Calculated properties

With optPBE-vdW, we obtain for MgZnSe2 in R3m a θD^el of 252.9 K.

Calculations on SnZrBr₆ in R3̄ with DFT (PBEsol) yield a c13 of 13.22 GPa, a c33 of 32.76 GPa, a c44 of 15.47 GPa, a Poisson's ratio (Voigt–Reuss–Hill average) of 0.250, a longitudinal acoustic velocity (polycrystalline average) of 2.648 km/s and a vt (polycrystal) of 1.529 km/s.

Calculations on HgGaS₂ in I4/mcm with DFT (PBEsol) yield a mean density of states in a window of roughly ±0.2 eV centred on EF of 0.289 states/eV per atom, a Hill shear modulus of 17.02 GPa, an E_VRH of 45.04 GPa, a c11 of 68.85 GPa, a c12 of 37.37 GPa and a c13 of 17.55 GPa.

Calculations on BAl₆Sb₃As₄ in C2/m with DFT (PBEsol) yield a lowest ω_opt(Γ) (< 0 if imaginary) of -252.1 cm⁻¹.